Computed values

[PBEsol] β-phase Si₃N₄ (0001) surface with areal densities of 6.0 NH₂/nm² and 6.0 NH/nm², band of the rock of CH3 bonded to Si (mixed with the antisymmetric Si-C stretch of CH3 bonded to Si; the 3rd highest in wavenumber of 3 such; one mode per cell) at the reacting site after the step N-H* + SiMe3Cl → N-SiMe2Cl* + CH4, 1.5 nm² cell (remark: not checked against measurements; the product may have lower forms; rough, from few k-points): integrated IR absorption intensity per cell, summed over both in-plane polarisations = 4.7 km/mol
[CCSD(T)//ωB97X-D3(BJ)] the gas-phase dissociative electron attachment e⁻ + GeCl3(OSiH3) → GeCl3⁻ + SiH3O (remark: not checked against measurements): thermochemical threshold at 0 K = 0.68 eV